Compound & Space group & System & Functional & Remark & Result \\
\hline
β-Si3N4(0001) with NH2 and NH coverages of 6.0 and 6.0 nm⁻² & - & band of the rock of NH2 bonded to Hf (one mode per cell) at the reacting site after the step N-HfCl2(NH2)* + NH3 → N-HfCl(NH2)2* + HCl (earlier: HfCl4 binds at N-H and loses Cl as HCl, then NH3 replaces the grafted group's Cl with NH2, releasing HCl), 1.5 nm² cell & rev-vdW-DF2 & such values missed their lab check in r2SCAN+rVV10; the product may have lower forms; less sure, as it couples to atoms that were held & harmonic wavenumber 628 cm-1 \\
hydroxylated (001)-oriented monoclinic HfO2 surface with 7.6 × 10¹⁴ bridging OH/cm² & - & band of the bend of OH bonded to three Hf (mixed with the bend of OH bonded to two Hf; the lower in wavenumber of 2 such; one mode per cell) at the reacting site before the step O-H* + O-HfCl3* → (O)2HfCl2* + HCl (earlier: HfCl4 binds at O-H and loses Cl as HCl; one surface proton had also moved), 1.1 nm² cell & rev-vdW-DF2 & such values missed their lab check in r2SCAN+rVV10; less sure, as it couples to atoms that were held & harmonic wavenumber 594 cm-1 \\
bare Ru(0001) & - & band of the symmetric Ru-C stretch of CH2 bonded to C and three Ru (mixed with the skeletal bend at Ru bonded to C and 9 Ru; 2 modes per cell) at the reacting site after the step ZnEt* → Zn* + Et* (earlier: ZnEt2 dissociates at its bond to Et), 1.0 nm² cell & rev-vdW-DF2 & such values missed their lab check in r2SCAN+rVV10; the product may have lower forms & harmonic wavenumber (intensity-weighted mean) 351 cm-1 \\
bare Pt(111) & - & band of the symmetric Mo-Cl stretch of Cl bonded to Mo (one mode per cell) at the reacting site after the step MoO2Cl2 → MoOCl2* + O*, 1.1 nm² cell & rev-vdW-DF2 & such values missed their lab check in r2SCAN+rVV10; the product may have lower forms & harmonic wavenumber 355 cm-1 \\
amorphous InGaZnO4 with 6.9 OH/nm² & - & band of the bend of OH bonded to Ga (the lower in wavenumber of 2 such; one mode per cell) at the reacting site before the step O-H* + WF6 → O-WF5* + HF, 1.2 nm² cell & PBEsol & such values missed their lab check in r2SCAN+rVV10; one small patch, and a learned potential made the glass & harmonic wavenumber 813 cm-1 \\
Q³ α-cristobalite SiO2(101) surface (4.9 SiOH nm⁻²) & - & band of the torsion of OH bonded to Si (one mode per cell) at the reacting site before the step O-HfI3* + NH3 → O-HfI2(NH2)* + HI (earlier: HfI4 binds at O-H and loses I as HI), 1.6 nm² cell & r2SCAN+rVV10 & such values missed their lab check in r2SCAN+rVV10 & harmonic wavenumber 458 cm-1; harmonic wavenumber with D in place of H 328 cm-1 \\
hydroxylated alpha-Al2O3 (0001) carrying 15.3 × 10¹⁴ bridging OH/cm² & - & band of the C-H stretch of CH bonded to two C and Ru (the lower in wavenumber of 2 such; 3 modes per cell) at the reacting site after the step Ru(chd)(CO)3 → Ru(chd)(CO)2* + CO (chd = 1,3-cyclohexadiene), 1.4 nm² cell & rev-vdW-DF2 & such values missed their lab check in r2SCAN+rVV10; the product may have lower forms & harmonic wavenumber (intensity-weighted mean) 3032 cm-1 \\
wurtzite GaN & P63mc & Ca on Ga's site next to interstitial Be, charge +1, C1 but nearly Cs symmetry, local vibrational mode: the 2nd highest of 9 found about its light atoms & RPBE at r2SCAN's lattice & further local modes may be missing & harmonic wavenumber 825 cm-1 \\
otherwise clean Si(001)-2×1 & - & band of the Si-Cl stretch of Cl bonded to Si (one mode per cell) at the reacting site before the step Cl* + H* → HCl(g) (at neighbouring atoms of two dimers in one row (Si-Cl and C-H)), 2.4 nm² cell & rev-vdW-DF2 & - & harmonic wavenumber 479 cm-1 \\
C-type Y2O3 & - & Ge_Y-Al_Y complex, charge -1, C1 symmetry, local vibrational mode: the 3rd highest of 3 found about its light atoms, mostly of atoms other than the defect's Al & RPBE at r2SCAN's lattice & its lab check passed, but had no case like this; may lie within the host's longitudinal optical band & harmonic wavenumber 615 cm-1 \\
2H-MoS2 & P6_3/mmc, No. 194 & Ti_Mo-O_S complex, 2H polytype, at the measured lattice, charge -1, Cs symmetry, local vibrational mode: the 2nd highest of 3 & r²SCAN & may lie within the host's longitudinal optical band & harmonic wavenumber 492 cm-1 \\
zircon (ZrSiO4) & - & P_Si-N_O complex, charge -2, Cs symmetry, local vibrational mode: the highest of 3, mainly a stretch of P-N & HSE06 at r2SCAN's lattice & its lab check passed, but had no case like this; may lie within the host's longitudinal optical band & harmonic wavenumber 1159 cm-1 \\